{"formula": "amorphous SiO2 with one OH group to six Si (modelled as Si36O75H6)", "case": "one HCl molecule, at one cell's bottleneck, centred 0.51 Å from the nearest atom of the undisturbed glass, closest contact H to O 1.60 Å", "xc": "transition-state theory on r²SCAN+rVV10", "remark": "not checked against measurements; the glass is a bond-switching model; the top is approximate, as no saddle converged; uncertain by an order of magnitude or more; a real film may be far more permeable", "log10 of the permeability in mol/(m s Pa) (that cell's, dilute gas, 200 °C)": -23.3, "log10 of the permeability in mol/(m s Pa) (that cell's, dilute gas, 400 °C)": -20.8}
{"formula": "C₂H₂/NH-terminated TiN(111), NH filling the next N layer", "case": "undissociated, 1.08 molecules/nm²", "xc": "r²SCAN+rVV10", "remark": "an idealized termination", "shortest bond from adsorbate C to surface N [Å]": 1.40, "largest change in C-C bond length on adsorption [Å]": 0.149, "largest change in C-H bond length on adsorption [Å]": 0.024}
{"formula": "(2×2) phase of fcc-site O on Ir(111) at 1/4 ML coverage", "case": "O atom (in CO; bonded to C) of reacted COS (split into CO (on Ir) and S (on Ir)), coverage = 0.98/nm2", "xc": "r²SCAN on r²SCAN+rVV10 geometries", "remark": "other products may be lower", "Bader charge of O (ground state) [e]": -1.11, "Bader charge of O (with the core hole, counting its charge) [e]": -0.69, "adsorbate's gain of Bader electrons with the core hole (which overstates the charge transfer)": 0.90}
{"formula": "Si₃H₈* dissociation to SiH₃SiH₂SiH₂* + H* over the hexagonal MoSi₂(10-11) surface with Si termination", "xc": "harmonic transition-state theory on r²SCAN+rVV10//rev-vdW-DF2", "remark": "the same calculation in rev-vdW-DF2 missed its lab check on barriers; a bond is so stretched that an adsorbate may be little more than its pieces; the saddle has no imaginary mode on a rigid slab; the saddle is mainly another motion than the bond's breaking", "log10 of the backward rate constant in s⁻¹ (300 °C, per site at unit coverages)": -1.9}
{"formula": "a-Hf₂Si₂O₅N₂", "case": "reaction Si-N + NH3 → Si-NH2 + H-N of one molecule with one Si-N bond, one site chosen for a low TS energy: bond length 1.78 Å, Si under attack bound to 2 O and 2 N, departing N bound to 1 Si and 3 Hf at 98°, 112° and 136° from the bond", "xc": "r²SCAN+rVV10", "remark": "a learned potential made the glass; other bonds change too", "zero-point correction to the energy of the molecule beside the bond before it reacts (relative to the free gas and the empty glass) [eV]": 0.17, "zero-point correction to the reaction energy (from the free gas and the empty glass) [eV]": 0.08}
{"formula": "amorphous indium gallium zinc oxide with an atomic ratio of In:Ga:Zn = 5:1:6", "case": "O atom (neighbours Zn at 2.01 Å (which has 4 O), Zn at 2.04 Å (4 O), Zn at 2.06 Å (4 O), In at 2.08 Å (4 O); 2.42 Å from the defect) at an O vacancy holding one H (charge +1; as H on metal; the missing O was bonded to 2 In and 2 Zn; nearest metals Zn at 2.0 Å, In at 2.3 Å, Zn at 2.4 Å, In at 2.5 Å and Zn at 2.9 Å)", "xc": "r2SCAN", "remark": "such values missed their lab check; a learned potential made the glass; the sign means little, as η is near 1", "quadrupole coupling C_Q of ¹⁷O [MHz]": -2.73, "field-gradient asymmetry η": 0.92}
{"formula": "uncovered amorphous InGaZnO₄ surface", "case": "etch step (*F)2(*O)2(*OH)Zn → the surface without it + ZnF2(g) (ZnF2 leaving; once the site has reacted with 2 HF), in-plane supercell area: 1.16 nm2", "xc": "RPBE//r²SCAN+rVV10", "remark": "not checked against measurements; one patch of a glass that a learned potential made; other bonds change too", "reaction energy (to the separated products) [eV]": 1.42}
{"formula": "SiH₃CH₃(a) → CH₃(a) + SiH₃(a) at the Si-terminated CoSi₂(111) surface", "xc": "optB88-vdW//rev-vdW-DF2", "remark": "not checked against measurements", "reaction energy (each species adsorbed separately) [eV]": -0.61}